Computed values

Within PBEsol, arsenic interstitial migration in cubic Y2O3 (path: the lowest for long-range travel, charge -1) (remark: a rival form or path lies close; not checked against measurements) is found to have a migration volume (positive if pressure raises the barrier) of -1.4 Å³, a minimum ∂E_m/∂ε_biax over orientations, (001) plane, tensile strain positive of -101 meV/%, a highest slope of migration energy vs. tensile biaxial strain in the (001) plane among hop orientations of 77 meV/%, a min. dE_m/dε over orientations (uniaxial stress ∥ [110], tensile ε > 0) of -85 meV/% and a maximum strain derivative of the migration barrier over orientations, uniaxial stress along [110] (tensile strain positive) of 86 meV/%.
Antimony on the tellurium site at the undissociated screw dislocation in cubic cadmium telluride CdTe (F-43m) (Burgers vector 1/2⟨110⟩, line along ⟨110⟩, core structure: shuffle set, in the middle of a six-membered ring, one defect per 18.5 Å of line) was studied in HSE06 on r2SCAN geometries (remark: the same calculation in r2SCAN missed its lab check in Si; the core shifts or is rebuilt, so it depends on the defects' spacing), where its binding energy to the dislocation (positive = attractive) for a mid-gap Fermi level, charge state +1 at the core and -1 in the bulk equals 0.62 eV, its binding energy to the dislocation in charge state +1 (positive = attractive) equals 1.81 eV and its binding energy to the dislocation in charge state -1 (positive = attractive) equals 0.11 eV.
Within r2SCAN+rVV10//rev-vdW-DF2, the reaction Al(C2H5)3* → Al(C2H5)2* + C2H5* on Al-terminated θ-CuAl2(001) precovered with 2.2 dmap per nm² (1.83 nm² cell, dmap: 1-dimethylamino-2-propoxide) (remark: the same calculation in rev-vdW-DF2 missed its lab check on clean surfaces' barriers; the layer rearranges into a higher form than its reference, and a lower one may exist; it binds differently on the clean surface; the clean surface's cell may differ in width) is found to have a transition-state energy relative to that on the clean surface, both referenced to the gas phase of 1.41 eV.
Y on Ir's site in Ir (Fm-3m) was studied in PBEsol + defect scattering theory (remark: spin-orbit coupling would change it), where its Δρ_0/c in the dilute limit equals 3.64 μΩ cm per at.%.
the reaction SiCl* → Cl* + Si* on Mo/Si-terminated tetragonal MoSi2(110) was studied in rev-vdW-DF2 (remark: an earlier saddle may be higher), where its Si-Cl bond length in the transition state (breaking bond) equals 2.66 Å, its magnitude of the imaginary frequency at the transition state in the rigid-slab approximation equals 21 1/cm, its transition-state net Bader charge of the adsorbate equals -0.31 e and its zero-point energy correction to the forward activation energy equals -0.02 eV.
Within HSE06 on r2SCAN+rVV10 geometries, a (001) superlattice of perovskite SrTiO3 and SrSnO3 (1 and 1 cation planes in turn, stress-free, space group P1) (remark: not checked against measurements; its symmetry isn't settled) is found to have a calculated E_gap of 3.77 eV.
An O atom (in O3Ru; bonded to Ru) of the adsorbed product of the step RuO4 → RuO3* + O* on clean Ru(0001) surface (areal coverage of 0.99 per square nanometer) was studied in r2SCAN ΔSCF on r2SCAN+rVV10 geometries (remark: its lab check passed, but had no case like this; the product may have lower forms), where its binding energy E_b of the oxygen 1s level with respect to the Fermi energy after calibration to one experimental line equals 529.42 eV.
Within PBE0-D3(BJ), the gas-phase reaction Mg(CF3)Cl → MgCl + CF3 is found to have a Mg-C bond distance to the departing ligand in the reactant complex of 2.133 Å, a cumulative Wiberg-Mayer bond order of the leaving ligand to the remaining fragment of 0.45, a relaxed force constant (1/compliance constant) of the scissile bond of 154 N/m, a Bader fragment charge of the leaving ligand before dissociation of -0.80 e and a ΔE_elec for dissociation into unrelaxed fragments of 284 kJ/mol.
Within scalar-relativistic r2SCAN, a neutral H atom interacting with a neutral Ti atom in vacuum (most stable electronic state found within the spin-unrestricted approach) is found to have a S² expectation value at an internuclear distance of 0.05 Å of 8.75, a S² expectation value at an internuclear distance of 0.07 Å of 8.75, a S² expectation value at an internuclear distance of 0.1 Å of 8.75, a S² expectation value at an internuclear distance of 0.125 Å of 8.75, a S² expectation value at an internuclear distance of 0.15 Å of 8.75 and a S² expectation value at an internuclear distance of 0.2 Å of 3.75.
Within HSE06-D3(BJ)//r2SCAN+rVV10 with a CCSD(T) cluster correction, the etch step (*Si)2(*SiF)Si• + XeF2(g) → (*Si)2(*SiF)SiF + XeF(g) (the dangling bond taking F from XeF2) on (2×1) Si(100) with one fluorine atom chemisorbed on each atom of the surface dimers (simulation box with 1.18 nm² in-plane area) (remark: this method missed its lab check on barriers; no saddle was found; semilocal DFT tends to lower or remove radicals' barriers; the barrier from the intact adsorbed state is unknown) is found to have an overall energy barrier (largest increase from any state to a subsequent one, including desorption) of 0.12 eV.
An O atom (bonded to 3 Ga; 3.16 Å from the defect) at an O vacancy holding two H (charge +2; as one H on metal and a hydroxyl; the missing O was bonded to 3 Ga; nearest metals Ga at 1.8 Å, Ga at 1.8 Å, Ga at 2.6 Å, Ga at 3.1 Å and Ga at 3.5 Å) in amorphous Ga2O3 was studied in r2SCAN (remark: not checked against measurements; a learned potential made the glass; without the cell's charged background, about 0.2 eV higher per unit of positive charge; with the core hole its sign may differ), where its initial-state chemical shift of the O 1s binding energy from its mean in the defect-free film equals 0.27 eV and its O 1s BE shift (initial state only, same atom, defective minus pristine) equals 0.02 eV.
SiH2 adsorbed on hydroxylated anatase TiO2(001), with 4.7 terminal OH per nm² (coverage 0.78 per nm², intact) was studied in rev-vdW-DF2//r2SCAN+rVV10 (remark: not checked against measurements; the gap nearly closes, so it's sensitive to the cell and method; the real surface's reconstruction is left out; a bond of the surface opens), where its adsorption energy (negative if bound) equals -4.02 eV.
the decomposition of adsorbed SiI2N(C(CH3)(NCH3))(CH3) to adsorbed N,N'-dimethylacetamidinate and adsorbed SiI2 over Si-terminated CoSi2(111) (Me-amd: N,N'-dimethylacetamidinate) was studied in optB88-vdW//rev-vdW-DF2 (remark: the same calculation in rev-vdW-DF2 missed its lab check), where its forward barrier E_a,fwd, referenced to the adsorbed reactant equals 0.72 eV.
TaCl5 adsorbed on hydroxylated α-cristobalite SiO2(101) with 4.9 single Si–OH groups per nm² (intact molecule, surface coverage 0.61 nm^-2) was studied in r2SCAN+rVV10, where its total Bader charge summed over the adsorbate atoms, net of nuclear charge equals -0.04 e and its adsorbate-induced shift of the vacuum level equals 0.24 eV.
A lithium atom occupying a silicon lattice site in alpha-Si3N4 (P31c) (at the 6c position, 4 × N at ⟨d⟩ = 1.74 Å) was studied in r2SCAN (remark: this charge state isn't settled), where its nearest-neighbor Li-N distance (charge state -1) equals 1.87 Å, its displacement of Li from the lattice site in charge state -1 equals 1.13 Å, its nearest-neighbor Li-N distance (charge state -2) equals 1.84 Å, its displacement of Li from the lattice site in charge state -2 equals 0.16 Å, its nearest-neighbor Li-N distance (charge state -3) equals 1.88 Å and its displacement of Li from the lattice site in charge state -3 equals 0.05 Å.
a neutral Y atom interacting with a neutral Lu atom in vacuum (pair energy minus the sum of the isolated-atom energies, lowest state found) was studied in scalar-relativistic r2SCAN (remark: not checked against measurements), where its interaction energy ΔE_int at 2.4 Å equals -0.554 eV and its interaction energy ΔE_int at 2.6 Å equals -1.151 eV.